Calculated properties

Q: What does r2SCAN give for GaAlAs2 (P-4m2) with Si on 12.5% of the Al sites (1.4×10²¹ cm⁻³) (ordered alloy, periodic array of neutral dopants, at the undoped r2SCAN lattice, no spin-orbit coupling) (remark: not checked against measurements)?
A: The n/N$_D$ is 1.

Task: estimate the LAK ΔSCF on r2SCAN geometries result for a Ga atom (neighbours O at 1.81, 1.81, 1.83 and 1.85 Å; nearest metal Ga at 2.83 Å) in amorphous In-Ga-Zn oxide (In:Ga:Zn = 1:4:1) (defect-free, quenched sample 8) (remark: not checked against measurements; a learned potential made the glass).
Answer: ΔE$_B$(Ga 2p) with respect to the pristine-film Ga average 0.04 eV

Task: estimate the r2SCAN result for an O atom (bonded to 4 In; 3.26 Å from the defect) at interstitial H (charge +1; as a hydroxyl; nearest metals In at 2.6 Å, Ga at 2.7 Å, In at 2.7 Å, In at 2.9 Å and In at 3.0 Å) in In-Ga-Zn oxide (amorphous, 3:1:1 metal atomic ratio) (remark: such values missed their lab check; a learned potential made the glass).
Answer: ¹⁷O quadrupole coupling constant (C_Q) 2.40 MHz and EFG tensor asymmetry 0.56

Task: estimate the RPBE on r2SCAN geometries result for Cd$_{\mathrm{Al}}$ in tetragonal NbAl$_3$ (I4/mmm, tetragonal) (most favorable crystallographically distinct site) (remark: not checked against measurements).
Answer: Cd impurity formation energy, referenced to bulk Cd and bulk Al 1.23 eV

Q: What does HSE06 on r2SCAN geometries give for a Zn atom (neighbours O at 1.93, 1.99 and 2.06 Å; nearest metal Ga at 2.86 Å; 2.28 Å from the defect) with the most spin in its sphere at an O vacancy holding one H (charge 0; as H on metal; the missing O was bonded to 2 Ga and 1 Zn; nearest metals Ga at 1.7 Å, Ga at 1.9 Å, Zn at 2.3 Å, Zn at 3.0 Å and Zn at 3.3 Å) in a-GaZnO (Ga:Zn = 1:1) (remark: a learned potential made the glass; it may ionize in a larger cell; this form is never the stable one in HSE06)?
A: The s contribution to the local spin moment in the PAW sphere is 0.080 electrons, the α minus β p-electron population in the atom's PAW sphere is 0.054 electrons and the d contribution to the atomic spin moment inside the PAW sphere is 0.005 electrons.

Task: estimate the rev-vdW-DF2 result for the reaction N2H4* → 2 NH2* on Rh(111) precovered with 1.3 hfac per nm² (1.57 nm² cell, hfac: hexafluoroacetylacetonate) (remark: this method missed its lab check on clean surfaces' barriers; any barrier to entering the layer is left out).
Answer: E$_a$,app (from the gas-phase reactant) -1.54 eV

Task: estimate the r2SCAN with semicore states result for an O atom (bonded to 2 In and 2 Ga at 1.87 to 2.33 Å) in a-InGaO (In:Ga = 1:1) (undefected host, quenched structure no. 7) (remark: such values missed their lab check; a learned potential made the glass).
Answer: ¹⁷O quadrupole coupling constant (C_Q) 3.62 MHz

Task: estimate the r2SCAN on r2SCAN+rVV10 geometries result for the adsorbed product of the step OH* + MeOH → OMe* + H2O on hydroxyl-covered wurtzite-type ZnO(0001) bearing 5.6 bridge-bonded OH groups per square nanometer (areal coverage of 0.92 per square nanometer) (remark: the slab has an unscreened polarization field; the product may have lower forms).
Answer: adsorbate-induced VL shift vs. the surface before adsorption 0.16 eV

Q: What does RPBE give for an O vacancy near the interface of amorphous ZrO2 on amorphous Al2O3 (5.4 Å into the amorphous ZrO2 from interface 1, total charge 0, reaction: the O vacancy + H2 → 2 H on its cations) (remark: one path at one site in one model; the H2 is bound to the site; not checked against measurements)?
A: The E$_{FS}$ − E(site⁰) − E(H$_2$, gas) is -1.02 eV.

Task: estimate the r2SCAN+rVV10//rev-vdW-DF2 result for the reaction Pt(CH3)3(Cp)* → Pt(CH2)(CH3)2(Cp)* + H* on Si-terminated PtSi(011) (axes b < a < c) precovered with 3.8 CH3 per nm² (lateral cell area: 1.58 nm²) (remark: the same calculation in rev-vdW-DF2 missed its lab check on clean surfaces' barriers; it binds differently on the clean surface).
Answer: transition-state destabilisation relative to the clean surface, both energies referenced to the gas (positive = less stable) 0.26 eV

Q: What does HSE06 give for Sr$_{\mathrm{Ga}}$ in CuAu-ordered GaAlAs$_2$ (ordered phase of the alloy)?
A: The d$_{NN}$(Sr–As) at q = +1 is 2.90 Å, the Sr off-site displacement, q = +1 is 0.76 Å, the d$_{NN}$(Sr–As) at q = 0 is 2.86 Å, the Sr off-site displacement, q = 0 is 0.47 Å, the d$_{NN}$(Sr–As) at q = -1 is 2.87 Å and the Sr off-site displacement, q = -1 is 0.45 Å.

Q: What does r2SCAN give for hydrogen interstitial at the Ga-core Lomer edge dislocation in cubic GaAs (F$\bar{4}$3m, cubic) (Burgers vector 1/2⟨110⟩, line along ⟨110⟩, glide plane (001), core structure: 5/7 ring, one defect per 16.0 Å of line) (remark: the crystal between the cell's cores is strongly sheared)?
A: The nearest-neighbour distance of H in the bulk, charge state +1 is 1.54 Å and the Lowdin charge of H, bulk defect in charge state +1 is -0.03 e.

Task: estimate the PBEsol result for the band of the antisymmetric Si-C stretch of CH3 bonded to Si (mixed with the rock of CH3 bonded to Si; 2 modes per cell) at the reacting site before the step SiMe3* → SiMe2* + Me* (earlier: SiMe3(NMe2) dissociates at its bond to NMe2) on uncovered (111) face of aluminum (A$_{cell}$ = 1.1 nm²).
Answer: avg. bond length (stretching bonds) 1.893 Å

Q: What does PBEsol on HSE06 geometries give for a Vac$_{\mathrm{C}}$-P$_{\mathrm{Si}}$ pair in beta-SiC (3C polytype, charge +2, spin 1/2, about C3v symmetry, nucleus: Si with 4 C at 1.88 to 1.89 Å, 4.43 Å from the atom with the most spin, mean of 3 alike)?
A: The N↑ − N↓ in the atom's Voronoi cell is 0.003 electrons.

Task: estimate the r2SCAN on r2SCAN+rVV10 geometries result for γ-InSe (R3m) with P on 6.25% of the Se sites (1.1×10²¹ cm⁻³) (bulk layered crystal, periodic array of neutral dopants, site beside 3 In (in its layer's lower half, along z), at the undoped r2SCAN+rVV10 lattice, site symmetry 3m, no spin-orbit coupling) (remark: the same calculation in HSE06 missed its lab check; another form is close in energy, and other methods may prefer it; the mass is rough, as the band is strongly mixed).
Answer: optical effective mass of holes m*$_{opt}$ 0.688 m_0 and intraband plasma frequency 1.46 eV

Q: What does PBEsol on r2SCAN geometries give for vacancy-assisted Cd migration in hexagonal NbN (P$\bar{6}$m2, hexagonal) (Nb-site substitutional–vacancy pair, vacancy also on the Nb site) (remark: not checked against measurements)?
A: The solute–vacancy binding energy (positive = attractive) is 0.58 eV.